First-principles data

- zinc telluride (space group F-43m), under uniaxial tension along [100], all other stress components relaxed: r²SCAN (remark: past the first instability in r2SCAN) length of the most stretched Zn–Te bond at 45% tensile strain 2.973 Å, length of the most stretched Zn–Te bond at 47.5% tensile strain 2.986 Å